DFT results

Q: What does PBEsol give for TaO [Pm-3m]?
A: The bulk modulus is 284 GPa.